Calculated properties

| Crystal | Space group | Theory | Enthalpy of formation [eV/atom] |
|---|---|---|---|
| Ta2B2Bi | Pmmn, no. 59 | DFT-r2SCAN | -0.49 |